According to LAK + defect scattering theory, Cl_i in AuAl (space group #11) (having pushed one Au off its site, cell with β = 92°) (remark: not checked against measurements; less reliable, as a host atom has left its site; may depend on the cell's size) has an average residual resistivity per at.% over crystal directions, dilute limit of 30.3 μΩ cm per at.%.